First-principles data

| Crystal | Symmetry | System | Functional | Remark | Result |
|---|---|---|---|---|---|
| monoclinic BeZnHgTe3 | No. 9 | - | HSE06 hybrid DFT | - | mean distance d_avg of the 4 nearest atoms from the Hg site 2.821 Å |
| cubic Mn2CoGe | No. 216 | -2% biaxial strain parallel to (001) | rSCAN | doubtful: the run may have ended in a false, metastable or unconverged electronic or spin state | density of states within about 0.2 eV of the Fermi energy 0.495 states/eV per atom; average Fermi velocity 4.064 10⁵ m/s; spin polarization near the Fermi level -24.06 %; maximum atom-resolved spin moment 3.749 Bohr magnetons |
| tetragonal CuIn3P2Te2 | No. 115 | - | HISS | - | computed band-gap energy 1.24 eV |
| monoclinic Ta3MoAs4 | No. 5 | - | DFT (PBEsol) | without LO-TO splitting | ω_max(Γ) 283 1/cm |
| orthorhombic Zr5Mo | No. 65 | - | r2SCAN meta-GGA | - | mass per unit volume 6.969 g/cc; average nearest-neighbor distance 2.905 Å; lattice parameter along the a axis 5.008 Å; unit-cell parameter b 15.49 Å; c-axis length 3.390 Å; mean distance d_avg of the 14 nearest atoms from the Zr site 3.292 Å |
| tetragonal Y4MgZn | No. 123 | - | SevenNet-0 (machine-learned potential) | - | VRH shear modulus G 9.77 GPa; modulus of elasticity (Hill average) 27.48 GPa; elastic constant C11 58.43 GPa; elastic constant C12 46.25 GPa; elastic constant C13 43.30 GPa; elastic constant C33 59.83 GPa |
| triclinic Li2TlBiI4Br2 | No. 1 | - | r2SCAN meta-GGA | - | static dielectric constant κ 14.8 |
| RbAlCl6 | P1 | - | HSE06 hybrid DFT | - | computed band-gap energy 4.29 eV |